DFT results

PBE run on Ti2MnFe (P4/mmm), Fe-site Au (Au_Fe), 1-in-8 doping, with +1.5% equibiaxial strain parallel to (001) finished: density of states within about 0.4 eV of the Fermi level = 0.691 states/eV per atom, spin polarisation near the Fermi level = -26.68 %, net spin moment of the cell = 2.911 μB, largest spin moment on one atom = 0.675 μB
r2SCAN run on TiW3Al2C2 (P3m1), Mo substituting for W (site 2 of 3), 1 in 12 finished: density of states within about 0.4 eV of the Fermi level = 0.425 states/eV per atom
LDA run on ScAgSn (P-62m), Pb substituting for Ag, 11.1% Pb finished: density of states within about 0.4 eV of the Fermi level = 0.487 states/eV per atom
LDA run on GeSi3C3Sn (P3m1) finished: density of states within about 0.4 eV of the Fermi level = 0.129 states/eV per atom
PBEsol run on Ti3Ni4 (R-3), Ni-site Pt (Pt_Ni) (8-fold site), with 12.5% platinum finished: density of states within about 0.4 eV of the Fermi level = 0.921 states/eV per atom
MS2 run on TaMoN2 (P-3m1), N-site C (C_N), with 5.56% carbon finished: density of states within about 0.4 eV of the Fermi level = 0.367 states/eV per atom
r2SCAN run on TaNbN (P31m), N-site C (C_N) (site 1 of 2), 1-in-9 replacement finished: density of states within about 0.4 eV of the Fermi level = 0.345 states/eV per atom
GFN1-xTB (tight binding) run on Ge11C (P3m1), neutral Ge vacancy (V_Ge) (site 6 of 11), 36 atoms/cell finished: density of states within about 0.4 eV of the Fermi level = 0.280 states/eV per atom